First-principles data

Ti at the coincidence-site interface joining Cu(001) to TiN(001), 1 solute per 0.83 nm², 13:9 surface unit cell match, twist angle 33.7°, TiN strain 1.5% and 1.5% by PBEsol (remark: the same calculation in r2SCAN missed its lab check; an idealized interface, with no sites tried inside the TiN) → Rice-Wang change in the work of separation per solute atom (negative if embrittling) (solute on the TiN fracture surface) 3.49 eV
α-aluminium oxide (R-3c), carbon at an interstitial site, charge +1, spin 1/2, about C1 symmetry, nucleus: O with 4 Al at 1.86 to 1.91 Å, 2.36 Å from the atom with the most spin by PBEsol on HSE06 geometries (remark: this charge is never the stable one) → isotropic ¹⁷O hyperfine coupling a -12.5 MHz, axial ¹⁷O hyperfine coupling b (A∥ = a + 2b) -3.90 MHz, net spin on the atom (in its Voronoi cell) 0.023 electrons
V_O in a-In-Ga-Zn-O (In:Ga:Zn = 4:2:3), 168-atom supercell, sample 2 by DD-PBE0 + transition-state theory with r2SCAN prefactors (remark: a learned potential made the glass; not checked against measurements) → log10 of the defect's diffusivity in cm²/s (at 100 °C, Fermi level at the conduction band minimum, with trapping at charge 0) -23.6, log10 of the defect's diffusivity in cm²/s (at 200 °C, Fermi level at the conduction band minimum, with trapping at charge 0) -18.8, log10 of the defect's diffusivity in cm²/s (at 300 °C, Fermi level at the conduction band minimum, with trapping at charge 0) -15.6, log10 of the defect's diffusivity in cm²/s (at 400 °C, Fermi level at the conduction band minimum, with trapping at charge 0) -13.3
amorphous SiO2 on amorphous InGaZnO4 (model 2), O atom (bonded to 3 Si at 1.75 to 1.88 Å; 4.6 Å from the defect's centre; 4.8 Å into the amorphous SiO2 from the interface) at an O vacancy (charge +2; 4.4 Å into the amorphous SiO2 from the interface) in a stack by HSE06 ΔSCF (remark: atoms' shifts narrowly missed their lab check; one small model of the interface; not converged with the cell's size) → core-level O 1s binding-energy shift (relative to the same atom without the defect) 2.98 eV
one W atom on free-standing pristine monolayer 1H-WSe2, at 4% biaxial tension by HSE06+rVV10 on r2SCAN+rVV10 geometries (remark: the same calculation in r2SCAN+rVV10 missed its lab check) → binding energy (at its deepest site, against the free atom, positive if bound) 5.73 eV
Rh atom inserted into amorphous Zr41Si11N48, largest interstitial voids as initial sites, relaxed, arithmetic mean over sites by r2SCAN (remark: a learned potential made the glass) → Bader charge of Rh (at the easiest hop's saddle) -0.76 e, Bader volume of Rh (at the easiest hop's saddle) 22.4 Å³, magnetic moment of Rh (at the easiest hop's saddle) 0.0 μB, distance from Rh to its nearest atom (at the easiest hop's saddle) 2.20 Å
amorphous Si3N4, surface groups: 4.3 NH2/nm² + 4.3 NH/nm², MoO2Cl2 adsorbed on a full inhibitor layer of 1,2-ethanedithiol (bound by ethanedithiol + NH2* → C2H5S2* + NH3; 3.4 per nm²), A = 1.16 nm² per cell by transition-state theory on ωB97M-V//r2SCAN+rVV10 (remark: not checked against measurements; one patch of a glass that a learned potential made; the reference layer relaxed to a lower form; the slab has a lower form; with estimated vibrations) → Arrhenius activation energy of molecular desorption (400 °C) 0.68 eV, log10 of the rate constant of molecular desorption in s⁻¹ (250 °C) 11.2, log10 of the rate constant of molecular desorption in s⁻¹ (400 °C) 12.7
single Ag adatom at an A-type step on Ag(111) by RPBE → energy at the step's foot relative to the terrace -0.335 eV
low-density a-InGaZnO4 model with ρ = 4.75 g·cm⁻³, O atom (bonded to 2 In, 1 Ga and 1 Zn; 3.03 Å from the defect) at an O vacancy (charge 0; the missing O was bonded to 2 Ga and 1 Zn; nearest metals Ga at 2.1 Å, Ga at 2.4 Å, Zn at 2.6 Å, In at 3.6 Å and In at 3.6 Å) by HSE06 on r2SCAN geometries (remark: such values missed their lab check; a learned potential made the glass) → quadrupole coupling C_Q of ¹⁷O 3.40 MHz
SiCl3I* → SiCl3* + I* on the Si-terminated (10-11) surface of hexagonal MoSi2 by harmonic transition-state theory on optB88-vdW//rev-vdW-DF2 (remark: the same calculation in rev-vdW-DF2 missed its lab check on barriers) → log10 of the forward rate constant in s⁻¹ (200 °C) 9.1, log10 of the forward rate constant in s⁻¹ (300 °C) 9.7, log10 of the forward rate constant in s⁻¹ (400 °C) 10.2, log10 of the reaction probability per collision from the gas (300 °C) -1.7
Hf0.5Zr0.5O2 with the monoclinic P21/c structure, Zn acceptors on 3.12% of the cation sublattice, O-site vacancies (1.56%) providing charge compensation, stress-free, Zr16Hf15ZnO63 SQS supercell, one configuration by r2SCAN+rVV10 (remark: not checked against measurements) → shortest edge of the pseudocubic cell 5.116 Å, middle edge of the pseudocubic cell 5.195 Å, longest edge of the pseudocubic cell 5.284 Å
Si(100)-p(2×2) (clean, buckled dimers), surface Si atom (bonded to 3 Si, and to Cl of the adsorbate; 0.4 Å below the adsorbate-free surface's top heavy atom; one of 3 alike) beside reacted GaCl3 (split into Ga (on Si) and 3 × Cl (on Si)), adsorbed at a surface density of 0.85 × 10¹⁴ per cm² by r2SCAN on r2SCAN+rVV10 geometries (remark: other products may be lower) → Bader charge of Si (ground state) 0.50 e, Bader charge of Si (with the core hole, counting its charge) -0.58 e, range of the initial-state Si 2p3/2 shifts over the like atoms (highest less lowest) 0.17 eV
gas-phase reaction GaCl2(OH) → GaCl2 + OH by a collision-limit estimate on CCSD(T)//PBE0-D3(BJ) (remark: not checked against measurements) → log10 of an upper bound on the high-pressure rate constant in s⁻¹ (200 °C) -28.8, log10 of an upper bound on the high-pressure rate constant in s⁻¹ (300 °C) -20.7, log10 of an upper bound on the high-pressure rate constant in s⁻¹ (400 °C) -15.0
aqueous conversion of [Cu(C2H6O7P2)(H2O)3] (square pyramidal, doublet, ligand bound by 2 phosphoryl O, protonated at alcohol O and phosphoryl O ×2) to [Cu(C2H6O7P2)(H2O)4] (octahedral, doublet, ligand bound by 2 phosphoryl O, protonated at alcohol O and phosphoryl O ×2), balanced by liquid water; ligand, in any protonation state: 1-hydroxyethane-1,1-diphosphonate by LC-ωPBE-D3(BJ)/SMD//B3LYP-D4 with no outer waters (remark: not checked against measurements) → standard Gibbs energy change at 25 °C 13.4 kJ/mol
monoclinic hafnium dioxide (P21/c), vacancy-vacancy pair (V_O–V_Hf), charge -1, spin 1/2, on the O site with 3 Hf at a mean 2.08 Å, about C1 symmetry, nucleus: Hf with 7 O at 2.05 to 2.23 Å, 2.19 Å from the atom with the most spin by r2SCAN on HSE06 geometries (remark: this charge is never the stable one) → net spin on the atom (in its Voronoi cell) -0.012 electrons
gaseous WF3(OH)⁻, doublet, anion of: trifluoro(hydroxo)tungsten by ωB97X-D3(BJ) → shortest W-F distance (center to ligand) 1.886 Å, longest W-F distance (center to ligand) 1.964 Å, W-O distance 1.906 Å, smallest F-W-F angle 90 degrees, largest F-W-F angle 179 degrees, smallest F-W-O angle 86 degrees
lanthanum hexaboride (Pm-3m), r2SCAN lattice parameters and atomic positions by r2SCAN + Boltzmann transport with a constant mean free path (remark: this method missed its lab check) → ordinary weak-field Hall coefficient at 295 K (negative if electron-like) -1.46 ×10⁻¹⁰ m³/C
tetragonal P42/nmc ZrO2 with Sr and Ta substituting 3.12% and 6.25% of the cations, respectively, stress-free, Zr29Ta2SrO64 SQS supercell, one configuration by r2SCAN+rVV10 → mean Bader charge of Ta 3.00 e, mean Bader charge of Zr 2.70 e, mean Bader charge of Sr 1.59 e, mean Bader charge of O -1.34 e
clean Mo(110) surface, etch step HF(g) → F (on 3 Mo) + H (on 3 Mo) (HF breaking its H-F bond), surface area of 1.12 nm² per cell by RPBE//r2SCAN+rVV10 (remark: not checked against measurements) → activation barrier (from the adsorbed state) 0.16 eV, transition-state energy (relative to the separated reactants) 0.13 eV, reverse barrier 1.59 eV
aqueous conversion of [Cu(C4H4O6)(H2O)2]⁻ (roughly seesaw, singlet, ligand bound by 2 alcohol OH, protonated at coordinated alcohol O ×2) to [Cu(C4H4O6)(H2O)2]⁻ (seesaw, singlet, ligand bound by 1 alcohol OH and 1 carboxyl O, protonated at alcohol O and coordinated alcohol O), ligand, in any protonation state: L-tartrate by r2SCAN-D4/SMD//B3LYP-D4 with no outer waters (remark: not checked against measurements) → standard Gibbs energy change at 25 °C -3.6 kJ/mol
zinc-blende GeSi, hydrogen at an interstitial site, ordered host, defect in charge state -1 by HSE06 (remark: from a small supercell, whose images affect the defect strongly) → distance from H to Si (the nearest Si) 1.62 Å, stretching force constant between H and Si (the nearest Si) 4.9 eV/Å², distance from H to Si (the 2nd to 4th nearest Si) 2.52 Å, stretching force constant between H and Si (the 2nd to 4th nearest Si) -0.5 eV/Å², distance from H to Ge (the 3 nearest Ge) 2.69 Å, stretching force constant between H and Ge (the 3 nearest Ge) 1.0 eV/Å²
hexagonal La2O3 (P-3m1), vanadium (V, which isn't a vacancy) on La's site by HSE06 (remark: less sure for a partly filled d or f shell; r2SCAN misplaces the host's 4f levels; a charge may not be stable; the host's gap may be too narrow; this method missed its lab check) → transition level above valence band (-2/-3) 5.04 eV, transition level below conduction band (-2/-3) 0.23 eV
*SiH3SiH → *SiH3 + *SiH on the Si-terminated (111) facet of NiSi2 by rev-vdW-DF2 (remark: this method missed its lab check) → activation barrier from the adsorbed reactant 0.31 eV
amorphous-phase Nb2O5, one Ar atom, diffusion bottleneck of a single cell, in an Nb6O6 ring, centered 1.82 Å from the closest atom of the guest-free glass, closest contact d(Ar–O) = 2.63 Å by r2SCAN+rVV10 (remark: not checked against measurements; a learned potential made the glass; bonds of the glass change; the top is approximate, as no saddle converged) → barrier to permeation (highest point of the easiest path through the glass, relative to the free gas) 1.81 eV, barrier to diffusion (highest point of the easiest path through the glass, relative to the lowest site) 1.73 eV, zero-point correction to the barrier to permeation 0.03 eV
gas-phase reaction HfCp2Cl2 + H2O → HfCp2Cl(OH) + HCl by ωB97M(2)//PBE0-D3(BJ) (remark: not checked against measurements; the saddle lies below the separated products; the barrier from the reactants' complex may be much higher) → activation enthalpy at 298 K (one step, from separated reactants) 30.1 kJ/mol
V_O near the interface of amorphous SiO2 deposited on monolayer MoS2, 2.5 Å into the amorphous SiO2 from interface 1, total charge 0, reaction: Si-Si + H2O → Si-OH + H-Si by RPBE (remark: one path at one site in one model; the reactants have a lower arrangement; not checked against measurements) → energy of the initial state relative to the neutral site alone and H2O in the gas 0.01 eV
N,N'-dimethylacetamidine adsorbed on α-cristobalite SiO2(101) with 4.9 single silanols per nm², molecular adsorption, coverage 0.61 nm⁻² by r2SCAN+rVV10 (remark: at best metastable, as a reacted form is lower in r2SCAN+rVV10) → deformation energy of the surface 0.64 eV, deformation energy of the adsorbate 0.06 eV, interaction energy of the deformed adsorbate and surface -1.96 eV, nonlocal dispersion term of the adsorption energy -0.35 eV
Mo atom inserted into amorphous Si2N2O, most stable site in each amorphous cell, cell-averaged by r2SCAN+rVV10 on r2SCAN geometries (remark: not checked against measurements; a learned potential made the glass; the guest binds to a flaw of the glass in some cells) → transition level above valence band (+2/+1) 0.65 eV, transition level above valence band (+1/0) 1.46 eV
amorphous Ga2O3, O atom (bonded to 3 Ga; 3.00 Å from the defect) at interstitial H (charge +1; as a hydroxyl; nearest metals Ga at 2.3 Å, Ga at 2.4 Å, Ga at 2.4 Å, Ga at 2.8 Å and Ga at 3.0 Å) by r2SCAN (remark: not checked against measurements; a learned potential made the glass; without the cell's charged background, about 0.2 eV higher per unit of positive charge; with the core hole its sign may differ) → initial-state O 1s binding-energy shift (relative to its element's mean in the defect-free film) 0.17 eV, initial-state O 1s binding-energy shift (relative to the same atom without the defect) 0.14 eV
gas-phase dissociation SiCpMe2 → SiMe2 + Cp by CCSD(T)//ωB97X-D3(BJ) (remark: not checked against measurements) → bond dissociation energy at 0 K 2.02 eV
pair of neutral Tc and W atoms in vacuum, spin-polarized (unrestricted), lowest state found by scalar-relativistic r2SCAN (remark: spin-contaminated, so the true ground state's may differ) → net number of unpaired spins (0.4 Å apart) 1, net number of unpaired spins (0.9 Å apart) 1, net number of unpaired spins (1 Å apart) 1, net number of unpaired spins (1.1 Å apart) 1, net number of unpaired spins (2 Å apart) 1
rutile cell of 16 TiO2 formula units with 2 Ti replaced with Al and 1 O atom removed, most stable configuration found, (100)-oriented film pseudomorphic on RuO2, P1 symmetry, axes of the ideal rutile cell by PBEsol (remark: not checked against measurements; the rutile cell can't hold a distortion that may lower it) → lattice constant a 4.523 Å, lattice constant b 4.466 Å, lattice constant c 3.094 Å, volume per formula unit 31.24 Å³, largest deviation of a cell angle from 90° 1.0 degrees